Crystal  Symmetry  Functional  Calculated VBM–CBM gap [eV]
OsSeS  #198  DFT-HSE06  0.62
ZrBr4 (zirconium tetrabromide)  #13  DD-r2SCANH with spin-orbit coupling  4.76
SrPb2Cl6  #157  DFT-HSE06  4.05
TlBi  #63  r2SCAN+rVV10  0.00
ZnGaBS4  #82  DFT-HSE06  3.75
MgSO4 (magnesium sulfate)  #141  DFT-HSE06  7.94
CaB3C2N  #38  DFT-HSE06  1.19
BeAlB  #216  DFT-HSE06  0.24